The etch step (*O)3SiF + HF(g) + HF(g) → (*O)2SiF2 + *OH + HF(g) (HF breaking the Si-O back bond, with a second HF as the proton's relay) on amorphous SiO$_{2}$ surface with 1.4 free OH/nm² (Si site, starting coordination 1 F (1.58 Å) + 3 O (1.62, 1.64, 1.66 Å), rupture of the 1.66 Å bond, lateral cell area 1.45 nm²) was studied in r²SCAN+rVV10 (remark: one patch of a glass that a learned potential made; one site of one small amorphous model; the surface is metastable, as it has a lower form), where its calculated initial thin-slab band gap including surface states equals 5.76 eV, its calculated energy gap E$_{g}$ of the thin slab with its surface states at the transition state equals 5.74 eV and its calculated HOMO–LUMO gap of the thin slab after the step (including surface states, any gaseous product removed) equals 6.00 eV.